Simulation summary

At the DFT (r2SCAN) level, the N(O)–Ga(i) center in beta-Ga2O3 shows a binding energy (isolated defects minus complex) for (N(O)-Ga(i))^{••} formed from N(O)′ + Ga(i)^{•••} of 2.18 eV and a binding energy (isolated defects minus complex) for (N(O)-Ga(i))^{×} formed from N(O)′ + Ga(i)^{•} of 1.03 eV. At the DFT (r2SCAN) level, the Zr(Hf)–Vac(O) center in m-HfO2 shows a binding energy (isolated defects minus complex) for (Zr(Hf)-Vac(O))^{••} formed from Zr(Hf)^{×} + Vac(O)^{••} of 0.02 eV, a binding energy (isolated defects minus complex) for (Zr(Hf)-Vac(O))^{•} formed from Zr(Hf)^{×} + Vac(O)^{•} of 0.09 eV, a binding energy (isolated defects minus complex) for (Zr(Hf)-Vac(O))^{×} formed from Zr(Hf)^{×} + Vac(O)^{×} of 0.08 eV, a binding energy (isolated defects minus complex) for (Zr(Hf)-Vac(O))′ formed from Zr(Hf)^{×} + Vac(O)′ of 0.24 eV and a binding energy (isolated defects minus complex) for (Zr(Hf)-Vac(O))′′ formed from Zr(Hf)′ + Vac(O)′ of 0.22 eV. According to hybrid DFT (HSE06), the Al(Sn)–Ga(Sn) center in rutile SnO2 in No. 136 has a binding energy (isolated defects minus complex) for Fermi energy at mid-gap of -0.29 eV and a binding energy (isolated defects minus complex) for Fermi energy at the conduction band edge of -0.40 eV. At the DFT (r2SCAN) level, the C(O)–Ga(Si) center in alpha-quartz SiO2 in No. 154 (remark: C_O–Ga_Si(+3) can rearrange into a lower defect; C_O–Ga_Si(+3) may not be converged; C_O–Ga_Si can rearrange into a lower defect; the host may rearrange around C_O–Ga_Si(+3)) shows a binding energy (isolated defects minus complex) for (C(O)-Ga(Si))^{•••} formed from C(O)^{••} + Ga(Si)^{•} of 5.30 eV. At the PBE0 level, the Mg(Al)–H(i) center in 2H-AlN shows a binding energy (isolated defects minus complex) for (Mg(Al)-H(i))^{•} formed from Mg(Al)^{×} + H(i)^{•} of 0.58 eV, a binding energy (isolated defects minus complex) for (Mg(Al)-H(i))^{×} formed from Mg(Al)′ + H(i)^{•} of 1.14 eV and a binding energy (isolated defects minus complex) for (Mg(Al)-H(i))′′ formed from Mg(Al)′ + H(i)′ of -0.41 eV. According to hybrid DFT (HSE06), the Ga(Zn)–Vac(O) center in InGaZnO4 in No. 10 (ordered mixed crystal) has a binding energy (isolated defects minus complex) for (Ga(Zn)-Vac(O))^{•••} formed from Ga(Zn)^{•} + Vac(O)^{••} of -0.92 eV and a binding energy (isolated defects minus complex) for (Ga(Zn)-Vac(O))^{•} formed from Ga(Zn)^{•} + Vac(O)^{×} of -0.24 eV. At the hybrid DFT (HSE06) level, the Mg(Zr)–Sc(Zr) center in monoclinic ZrO2 in No. 14 (remark: the host may rearrange around Mg_Zr–Sc_Zr(0)) shows a binding energy (isolated defects minus complex) for neutral pair from neutral constituents of 0.87 eV. According to hybrid DFT (HSE06), the F(O)–N(O) center in zircon-type HfSiO4 has a binding energy (isolated defects minus complex) for Fermi energy at mid-gap of 0.70 eV and a binding energy (isolated defects minus complex) for neutral pair from neutral constituents of 4.31 eV.